{"formula": "InGaZnO4 (amorphous, low density, 4.75 g/cm³)", "case": "H atom (of a hydroxyl; nearest O at 0.978 and 1.92 Å; its O has Zn at 2.02 Å (which has 4 O), Zn at 2.12 Å (4 O), In at 2.15 Å (5 O)) at interstitial H (charge +1; as a hydroxyl; nearest metals Zn at 2.3 Å, Zn at 2.4 Å, In at 2.6 Å, Zn at 2.7 Å and Ga at 2.9 Å)", "xc": "LAK on r²SCAN geometries", "remark": "such values missed their lab check, which had only other elements; a learned potential made the glass", "²H NMR quadrupolar coupling parameter C_Q [MHz]": 0.254, "ηQ": 0.08}